First-principles data

| Compound | Symmetry | Functional | Net magnetic moment [μB/atom] |
|---|---|---|---|
| Li₄F₃ | P4/nmm, No. 129 | r²SCAN | 0.00 |
| layered lithium cobalt oxide | R3̄m, No. 166 | r²SCAN | 0.00 |